Simulation summary

crystal, symmetry, system, method, remark, result
pseudomorphic Re overlayer on clean TaC(100), -, 2 ML thick, r²SCAN+rVV10, -, "WF 4.51 eV; shortest bond from the contact layer to a substrate C atom 2.07 angstrom; Bader charge per atom in the first layer 0.12 e; abs(μ_spin) per atom (Hirshfeld, top layer) 0.00 μB; εd − EF (top layer) -0.94 eV"
low-density amorphous InGaZnO₄ (5.24 g/cm³), -, "Zn atom (neighbours O at 1.88, 1.96 and 2.00 Å; nearest metal In at 3.02 Å; 2.09 Å from the defect) at an O vacancy (charge +1; the missing O was bonded to 1 In and 2 Zn; nearest metals Zn at 2.1 Å, Zn at 2.2 Å, In at 2.2 Å, Zn at 3.5 Å and In at 5.0 Å)", LAK on r²SCAN geometries, a learned potential made the glass; this form is never the stable one in HSE06, atomic s spin population ρs in the PAW sphere 0.004 electrons; on-site p spin magnetisation within the PAW radius 0.007 electrons; atomic d spin population ρd within the PAW radius 0.016 electrons
amorphous indium-zinc oxide (2:1 In:Zn), -, "O atom (bonded to 3 In and 1 Zn; 1.97 Å from the defect) at an O vacancy (charge +2; the missing O was bonded to 3 In and 1 Zn; nearest metals Zn at 1.9 Å, In at 2.1 Å, In at 2.4 Å, In at 2.9 Å and In at 3.3 Å)", r2SCAN meta-GGA, "not checked against measurements; a learned potential made the glass; includes a lasting rearrangement of the glass; without the cell's charged background, about 0.2 eV higher per unit of positive charge; with the core hole its sign may differ", initial-state ΔBE(O 1s) vs. the O mean in the defect-free film 0.24 eV; defect-induced initial-state shift in the O 1s binding energy of the same atom 0.33 eV
bcc W(110) with an ordered adlayer of one O atom per primitive surface cell, -, (1×1) surface cell, PBEsol + SOC + Boltzmann transport, the same calculation in r2SCAN missed its lab check; the layer's order was imposed; the layer has no moiré or disorder to scatter from, "non-specularity 1 − p of electron scattering (0 if specular) 0.074; thickness-normalized surface resistivity contribution, Δρ·t per surface, thick film, current-direction average 1.17 μΩ cm nm; excess resistivity × film thickness per surface, thick-film limit, for current flow along [001] 0.39 μΩ cm nm; excess resistivity × film thickness per surface, thick-film limit, for current flow along [1-10] 2.00 μΩ cm nm"
H at the coincidence interface of Cu(111) with Ru(0001), -, "one solute atom per 0.72 nm², matched at 13:12 surface cells, rotated by 16.1°, Ru strained by -2.7% and -2.7%", RPBE, "the same calculation in r2SCAN missed its lab check; an idealized interface, with no sites tried inside the Ru; the conductor would break within itself first", "Rice-Wang change in work of separation per solute atom, solute on the Ru fracture surface (negative if embrittling) -0.60 eV"
"bare, unpassivated (100) MgO", -, "C atom (bonded to 2 F, and to O and Mg of the surface) of intact adsorbed CF2, adsorption density 0.71 nm⁻²", PBEsol ΔSCF on r²SCAN+rVV10 geometries, "not checked against measurements; at best metastable, as a reacted form is lower", C 1s CLS relative to C coordinated to 2 F in an isolated CF₂ molecule -5.06 eV
diamond cubic elemental silicon, Fd-3m, "Na interstitial defect (Naᵢ), charge +1, atom: Si with 4 Si at 2.32 to 2.44 Å and 1 Na at 2.50 Å, 2.5 Å from the defect", PBEsol ΔSCF on r²SCAN geometries, such values missed their lab check; one k-point can split like atoms by about 0.3 eV; the frozen core may make Si's shifts 10 to 20% too large, Si 2p core-level shift relative to the perfect crystal 0.48 eV
"Al(110) slab, initially bare, with N surface coverage of 6.7 atoms per square nanometre", -, "reaction 1/2 N2(g) → N(surface), cell area 0.90 nm²", rev-vdW-DF2//r²SCAN+rVV10, "r2SCAN+rVV10 missed its lab check; a rebuilt layer, which a real surface needn't reach", average reaction energy from zero to this coverage -1.79 eV; mean reaction energy between 4.4 nm⁻² and this coverage -2.12 eV
CH3CH adsorbed on Cu(111), -, -, rev-vdW-DF2, -, net QTAIM charge on the adsorbate -0.39 e; adsorption-induced work function change at a coverage of one adsorbate per 0.9 nm² -0.43 eV; ω_max of the adsorbate (harmonic) 2988 cm^-1
W_2 supported on α-cristobalite SiO₂(101) with Si-CH₃ groups at a coverage of 4.9 nm⁻², -, no reaction with the surface, rev-vdW-DF2, the same calculation in r2SCAN+rVV10 missed its lab check, energy of the heaped or upright form less the flat-lying form -0.13 eV
aqueous cleavage of the Si-O bond of Si(OH)2-O in the ring Si(OH)2O(Si(OH)2O)3 (a cluster model of SiO2) by HF, -, "with 3 extra explicit water molecules and 1 M etchant, via an associative route", ωB97M-V/SMD//B3LYP-D4, this method missed its lab check, electronic energy ΔE of the third reaction intermediate (adduct) measured from the separated reactants -46.4 kJ/mol; electronic energy of TS4 (Si–O bond cleavage) relative to the separated reactants -43.8 kJ/mol; electronic energy of the product complex relative to the isolated reactants -74.1 kJ/mol
"interstitial C solute at the Σ33 (-2 -13 5)/(-3 -3 2) asymmetric grain boundary of bcc Mo, θ = 33.6°", -, "76 sites prescreened with a machine-learned potential, this one at rank 8 from the most stable, 0.72 solute atoms per square nanometre", RPBE, not checked against measurements, solute segregation energy with respect to the most stable solute site in bulk Mo (negative for attraction) -1.58 eV
carbon, P6₃/mmc, "cleavage fracture on (10-10) planes, graphitic polymorph, cleavage leaving some of one plane's atoms on each side", r²SCAN+rVV10, "r2SCAN probably overstates the clean faces' magnetism; this cut was chosen for its relaxed work, and a flat one may break fewer bonds", cleavage stress σ at an opening of 1.4 Å (unrelaxed) 23.3 GPa; cleavage stress σ at an opening of 1.9 Å (unrelaxed) 7.51 GPa; cleavage stress σ at an opening of 2.6 Å (unrelaxed) 2.28 GPa; cleavage stress σ at an opening of 3.6 Å (unrelaxed) 0.71 GPa
"Si(001)-(2×1):H surface, apart from the reacting sites", -, "reaction Ga(CH3)3(g) → Ga(CH3)2* + CH3* (dissociative adsorption) at neighbouring atoms of two dimers in one row (bare Ge and bare Ge), surface supercell of 2.36 nm²", HSE06-D3(BJ)//r²SCAN+rVV10, not checked against measurements, "reaction energy with the separated reactants as the zero of energy, to the product -2.66 eV"
gas-phase electron-impact dissociative ionization TaF₄(NH₂) + e⁻ → NH₂⁺ + TaF₄ + 2e⁻, -, -, ωB97M-V//ωB97X-D3(BJ), not checked against measurements, thermodynamic threshold (T = 0 K) 15.32 eV
"TiC/o-Hf₀.₅Zr₀.₅O₂/TiC stack in short circuit ((001)-oriented Pca2_1 film, Ti-terminated (111) electrodes)", -, "8 cation planes thick, ordered alloy, rock-salt TiC strained to fit the film, abrupt single-domain model, polarization counted from cubic fluorite, planes counted from the interface that the polarization points away from", r²SCAN+rVV10, not checked against measurements; the film became distorted at an interface, "layer-projected DOS at the Fermi energy, cation layer 7 0.082 per eV per cation; layer-projected DOS at the Fermi energy, cation layer 8 0.33 per eV per cation"
a free-standing (101) film of 5 cation layers cut from tetragonal (P42/nmc) ZrO2, -, "indexed on a 3.6 × 3.6 × 5.2 Å cell, with 3 NH3 taken up on each face per 45 Å² cell", PBEsol on r²SCAN+rVV10 geometries, not checked against measurements; it may have no barrier to the lower form; only metastable, "surface energy (mean of both faces, relative to the crystal and free NH3 at 0 K) 0.30 J/m^2; energy with respect to the bulk monoclinic (P21/c) phase and isolated NH₃ at 0 K 164.3 meV per cation; ΔE per adsorbed NH₃ with respect to the clean film (negative when adsorption is favored) -0.841 eV"
monoclinic HfO2, P21/c, "interstitial B, net spin 1 μB at charge 0 and 0 μB at charge -1", HSE06 hybrid DFT, "one charge is never the lowest (negative U); one vibration describes it poorly; the host also self-traps holes; such barriers missed their lab check, and real ones can be far lower", "ΔEb for h⁺ capture (Marcus), initial charge state -1 2.09 eV"
aqueous cleavage of the Si-O bond of Si(CH3)3-OSi(OH)3 (a cluster model of a silylated oxide or low-k film) by OH⁻ with N(CH3)4⁺, -, "3 extra explicit H2O, [preassociated etchant] = 1 M, associative mechanism", PBE0-D3(BJ)/SMD//B3LYP-D4, this method missed its lab check, "relative Gibbs energy of the pre-reactive complex (25 °C, separated reactants as zero) -20.2 kJ/mol; ΔG of TS1 for Si-O bond formation at 25 °C with respect to the separate reactants 71.8 kJ/mol; ΔG of the adduct intermediate with respect to the separate reactants at 25 °C 59.2 kJ/mol; G_rel(TS2) at 25 °C (Si–O bond rupture, isolated reactants = 0) 60.3 kJ/mol; Gibbs free energy of the product complex relative to the separated reactants at 25 °C -9.4 kJ/mol"
bare (110) surface of rutile TiO₂, -, "C atom (in C3H9Si; bonded to 3 H and Si; C-Si 1.86 Å; one of 2 alike) of the adsorbed product of the step SiMe3(NMe2) → SiMe3* + NMe2*, adsorption density 0.87 nm⁻²", r²SCAN ΔSCF on r²SCAN+rVV10 geometries, "its lab check passed, but had no case like this; the product may have lower forms", C 1s core-electron binding energy (CEBE) from the adsorbate-free substrate's vacuum level on a scale anchored to one measured line 289.52 eV
"SiMe3(NMe2) adsorbed on fluorinated bixbyite Y2O3(111), with 3.1 bridging F per nm²", -, "coverage 0.52 per nm², intact", RPBE-D3//r²SCAN+rVV10, not checked against measurements, ΔE_ads (negative means binding) -1.14 eV
gallium(III) arsenide, F-43m, "interstitial He atom at an intrinsic stacking fault (ISF) on (111), charge state 0, relative to its most stable bulk site", HSE06 on r²SCAN geometries (VASP), not checked against measurements, "relative energy of the site coordinated by 3 Ga and 3 As atoms, 1.8 Å from the fault centre towards the anion-terminated face -0.194 eV"
hydroxylated hexagonal La₂O₃(0001) (10.0 OH/nm²), -, "O atom (in CH3O3S; bonded to S, and to La of the surface; accepting an H bond from O) of the adsorbed product of the step OH* + MeSO3H → O3SMe* + H2O, adsorption density 0.83 nm⁻²", PBEsol ΔSCF on r²SCAN+rVV10 geometries, "its lab check passed, but had no case like this; one of several forms of this termination; the surface is metastable, as it has a lower form; the product may have lower forms; a little less sure, as it converged slowly", O 1s core-electron binding energy (CEBE) from the adsorbate-free substrate's vacuum level on a scale anchored to one measured line 536.13 eV
dissociation of adsorbed Al(CH₃)I₂ into Al(CH₃)I* and I* on Al-terminated Al₃Ti(110), -, -, harmonic transition-state theory on optB88-vdW//rev-vdW-DF2, the same calculation in rev-vdW-DF2 missed its lab check on barriers, "base-10 logarithm of the forward reaction rate constant in s⁻¹ at 200 °C 11.9; base-10 logarithm of the forward reaction rate constant in s⁻¹ at 300 °C 12.0; base-10 logarithm of the forward reaction rate constant in s⁻¹ at 400 °C 12.0; log₁₀(k_−1/s⁻¹), reverse step, per site with θ = 1 for each reacting adsorbate, T = 300 °C 12.2; common logarithm of the reaction probability per molecule striking the surface from the gas at 300 °C 0.0"
a-In–Ga–Zn–O with cation ratio In:Ga:Zn = 1:1:4, -, "Ga atom (bonded to 4 O; 2.99 Å from the defect) at interstitial H (charge -1; as H on metal; nearest metals Zn at 1.7 Å, Zn at 1.7 Å, In at 2.8 Å, Ga at 3.0 Å and Zn at 3.4 Å)", r2SCAN meta-GGA, "not checked against measurements; a learned potential made the glass; usually not the lowest form at this charge; without the cell's charged background, about 0.2 eV higher per unit of positive charge; with the core hole its sign may differ", initial-state ΔBE(Ga 1s) vs. the Ga mean in the defect-free film 0.03 eV; defect-induced initial-state shift in the Ga 1s binding energy of the same atom -0.04 eV
aluminium antimonide, F-43m, "slip by 1/2[1-10] on the (111) plane, on the shuffle plane", r2SCAN meta-GGA, not checked against measurements, "unstable stacking fault energy γ_usf with in-plane relaxation also allowed 931 mJ/m²; fractional slip displacement at the energy maximum, with lateral as well as normal relaxation 0.5"
amorphous Ga-Zn oxide (Ga:Zn = 5:1), -, "O atom (bonded to 3 Ga; 2.31 Å from the defect) at an O vacancy (charge +2; the missing O was bonded to 4 Ga; nearest metals Ga at 1.9 Å, Ga at 2.1 Å, Ga at 2.2 Å, Ga at 2.4 Å and Ga at 3.6 Å)", HSE06 on r²SCAN geometries, such values missed their lab check; a learned potential made the glass, ¹⁷O quadrupolar coupling constant C_Q 6.60 MHz
F interstitial in an amorphous In-Ga mixed oxide (In:Ga = 1:2 by moles of metal), -, "fluoride site in the -1 state, F–cation distances 2.01 Å (Ga), 2.21 Å (In), 2.30 Å (In), EF at the CB edge, vs. ½F₂", HSE06 (relaxed in HSE06), a learned potential made the glass; not checked against measurements; one site in one model; includes a lasting rearrangement of the glass, defect formation energy E^f[X^q] for q = -1 -3.42 eV
reaction Co(CH3N(CH3)CH2CHN(CH3)CH3)Cl* → Co(CH3N(CH3)CH2CHN(CH3)CH3)* + Cl* on Co(0001), -, -, r²SCAN+rVV10//rev-vdW-DF2, the same calculation in rev-vdW-DF2 missed its lab check; its magnetic state may differ from rev-vdW-DF2's, activation energy from the adsorbed reactant 0.17 eV
β-Si₃N₄(0001) with surface densities of 6.0 nm⁻² for NH₂ and 6.0 nm⁻² for NH, -, "band of the rock of CH3 bonded to N (mixed with the antisymmetric deformation of CH3 bonded to N; the highest in wavenumber of 3 such; 2 modes per cell) at the reacting site after the step N-H* + SiMe2(NMe2)2 → N-SiMe(NMe2)2* + CH4, simulation cell of 1.5 nm²", r²SCAN+rVV10, not checked against measurements; the product may have lower forms, surface-normal component of the infrared intensity per cell 19 km/mol
non-polar orthorhombic (Pbcn) HfO₂ with Sn on 6.25% of the cation sites and uncompensated vacancies on 1.56% of the O sites, -, "fully relaxed Hf₃₀Sn₂O₆₃ supercell, one special quasi-random structure", HSE06 on r²SCAN+rVV10 geometries, not checked against measurements, calculated Eg (counting any defect levels) 4.27 eV
the reaction MoI* → Mo* + I* on Si-terminated tetragonal MoSi2(112), -, -, optB88-vdW//rev-vdW-DF2, the same calculation in rev-vdW-DF2 missed its lab check, activation energy from the adsorbed reactant 0.79 eV